hybrid DFT (HSE06) run on CaMg₂Sb₂ in P3̄m1, #164, (101̄1) face, 14.2 Å slab finished: calculated smallest direct gap = 1.686 eV
HSE06@PBE run on θ-Al2O3 in C2/m, (100) surface, 5.8 Å film finished: calculated smallest direct gap = 5.949 eV [expt.: bulk Al2O3 (α, R-3c): band gap 8.8 eV (300 K)]